Formula & Case & Method & Remark & one third of the trace of the 27Al hyperfine tensor A, atom with the most spin, charge state +1 [MHz] \\
\hline
near-interface O vacancy in Al2O3/4H-SiC(0001) & interface 2, 4H-SiC (000-1) (C face)/amorphous Al2O3, d = 5.3 Å into the Al2O3, site bonded to 3 Al atoms & HSE06 & one site in one model; this method missed its lab check & 815.4 \\
near-interfacial V_O in an amorphous Al2O3/InGa3Zn2O8 bilayer, both layers amorphous & 0.7 Å from interface 1 in a-Al2O3, coordinated by 3 Al & HSE06 & one site in one model; this method missed its lab check & 429.1 \\